DFT results

When the band of the O-H stretch of OH bonded to Si (one mode per cell) at the reacting site before the step O-SiMe3* + BCl3 → O-BCl2* + SiMe3Cl (earlier: SiMe3(NMe2) binds at O-H and loses NMe2 as HNMe2) on α-cristobalite SiO2(101) with 4.9 single silanols per nm² (1.6 nm² cell) is calculated with DFT (PBEsol) (remark: not checked against measurements; rough, from few k-points), the IR intensity per cell summed over both in-plane directions is 240 km/mol.